DFT results

La3Zn2 intermetallic [P4/mmm] by r²SCAN -> largest magnetic moment from the spin density integrated over an atomic sphere 0.22 μ_B
strontium vanadium oxide (Sr2VO4) [P2_1/c] by r2SCAN+U -> largest magnetic moment from the spin density integrated over an atomic sphere 0.69 μ_B, altermagnetic stabilisation energy, min E_other − min E_AM -1.0 meV per magnetic atom
gold ruthenium fluoride (Au2RuF8) [P-1] by r2SCAN+rVV10 -> largest magnetic moment from the spin density integrated over an atomic sphere 1.44 μ_B
VP4O12 [C2/c] by r2SCAN+U -> largest magnetic moment from the spin density integrated over an atomic sphere 0.82 μ_B
Ti3Nb2 intermetallic [I4/mmm] by r²SCAN -> largest magnetic moment from the spin density integrated over an atomic sphere 0.96 μ_B
N3 S3 Ti4 V2 [C2/c] by r²SCAN -> largest magnetic moment from the spin density integrated over an atomic sphere 1.25 μ_B, altermagnetic stabilisation energy, min E_other − min E_AM -49 meV per magnetic atom
scandium cobalt germanide (Sc4Co4Ge7) [I4/mmm] by r²SCAN -> largest magnetic moment from the spin density integrated over an atomic sphere 0.77 μ_B, altermagnetic stabilisation energy, min E_other − min E_AM -8.5 meV per magnetic atom
scandium zirconium iron silicide (Sc2ZrFe4Si4) [Immm] by r²SCAN -> largest magnetic moment from the spin density integrated over an atomic sphere 2.34 μ_B, altermagnetic stabilisation energy, min E_other − min E_AM -95 meV per magnetic atom
Ga1 Ni2 S1 Se2 [Cc] by r²SCAN -> largest magnetic moment from the spin density integrated over an atomic sphere 1.05 μ_B, mean spin splitting ⟨ΔE_s⟩ of the filled bands (topmost 1 eV) 0.032 eV, mean spin splitting ⟨ΔE_s⟩ of the empty bands (lowest 1 eV) 0.029 eV, maximal spin polarization P of the charge current 25 %, altermagnetic stabilisation energy, min E_other − min E_AM 3.6 meV per magnetic atom
Tl3Bi3PaTe8 [R-3m] by r2SCAN+rVV10 -> largest magnetic moment from the spin density integrated over an atomic sphere 1.08 μ_B
aluminum vanadium oxide (Al4V2O9) [P-3c1] by r2SCAN+U -> largest magnetic moment from the spin density integrated over an atomic sphere 1.53 μ_B, altermagnetic stabilisation energy, min E_other − min E_AM -4.4 meV per magnetic atom
Y3CoAl [C2/m] by r²SCAN -> largest magnetic moment from the spin density integrated over an atomic sphere 1.14 μ_B
yttrium gallium sulfide (Y3GaS) [P2_1/m] by r2SCAN+rVV10 -> largest magnetic moment from the spin density integrated over an atomic sphere 0.17 μ_B
Bi2 F7 O2 [C2/m] by r2SCAN+rVV10 -> largest magnetic moment from the spin density integrated over an atomic sphere 0.50 μ_B
V2MnAl intermetallic [Immm] by r²SCAN -> largest magnetic moment from the spin density integrated over an atomic sphere 2.76 μ_B
calcium cobalt gold nitride (Ca2CoAuN) [P4/mmm] by r²SCAN -> largest magnetic moment from the spin density integrated over an atomic sphere 1.21 μ_B
Sc5Mg2Co2Pd intermetallic [P4/mbm] by r²SCAN -> largest magnetic moment from the spin density integrated over an atomic sphere 0.78 μ_B, mean spin splitting ⟨ΔE_s⟩ of the filled bands (topmost 1 eV) 0.035 eV, mean spin splitting ⟨ΔE_s⟩ of the empty bands (lowest 1 eV) 0.025 eV, maximal spin polarization P of the charge current 5 %, altermagnetic stabilisation energy, min E_other − min E_AM 2.4 meV per magnetic atom
ε-ytterbium sesquisulfide by r²SCAN -> largest magnetic moment from the spin density integrated over an atomic sphere 0.73 μ_B, altermagnetic stabilisation energy, min E_other − min E_AM -83 meV per magnetic atom
mercury iron chloride (HgFeCl14) [C2] by r2SCAN+rVV10 -> largest magnetic moment from the spin density integrated over an atomic sphere 3.10 μ_B
barium aluminum uranium oxide (BaAlUO5) [C2/c] by r2SCAN+U -> largest magnetic moment from the spin density integrated over an atomic sphere 0.89 μ_B, mean spin splitting ⟨ΔE_s⟩ of the filled bands (topmost 1 eV) 0.003 eV, mean spin splitting ⟨ΔE_s⟩ of the empty bands (lowest 1 eV) 0.022 eV, altermagnetic stabilisation energy, min E_other − min E_AM -0.1 meV per magnetic atom
La2MnRhSi4 [Amm2] by r²SCAN -> largest magnetic moment from the spin density integrated over an atomic sphere 3.40 μ_B
chromium manganese tin nitride (Cr2MnSnN) [P4/mmm] by r²SCAN -> largest magnetic moment from the spin density integrated over an atomic sphere 3.35 μ_B
Cs1 Ir1 O6 Po1 [Imma] by r²SCAN -> largest magnetic moment from the spin density integrated over an atomic sphere 0.71 μ_B, altermagnetic stabilisation energy, min E_other − min E_AM -15 meV per magnetic atom
rubidium tungsten bromide (Rb2WBr6) [C2/m] by r2SCAN+U+rVV10 -> largest magnetic moment from the spin density integrated over an atomic sphere 1.39 μ_B
Hf5Mn4Ir [P4/mmm] by r²SCAN -> largest magnetic moment from the spin density integrated over an atomic sphere 3.02 μ_B
YMn2Al5 intermetallic [I4/mmm] by r²SCAN -> largest magnetic moment from the spin density integrated over an atomic sphere 3.24 μ_B
orthorhombic gadolinium barium copper oxide by r²SCAN -> largest magnetic moment from the spin density integrated over an atomic sphere 6.88 μ_B; vs experiment: ordered moment 7.4 μB (for Gd, neutron diffraction)
scandium iridium boride (ScIr3B2) [P6/mmm] by r²SCAN -> largest magnetic moment from the spin density integrated over an atomic sphere 0.25 μ_B
iron dititanate (FeTi2O5) [C2/c] by r2SCAN+U -> largest magnetic moment from the spin density integrated over an atomic sphere 3.46 μ_B, altermagnetic stabilisation energy, min E_other − min E_AM -1.2 meV per magnetic atom
silver copper fluoride (Ag3Cu4F12) [C2/m] by r2SCAN+U -> largest magnetic moment from the spin density integrated over an atomic sphere 0.79 μ_B
ytterbium osmium fluoride (YbOsF6) [Fm-3m] by r²SCAN -> largest magnetic moment from the spin density integrated over an atomic sphere 0.74 μ_B
LiAc3Mn2O9 [P-3m1] by r2SCAN+U -> largest magnetic moment from the spin density integrated over an atomic sphere 2.51 μ_B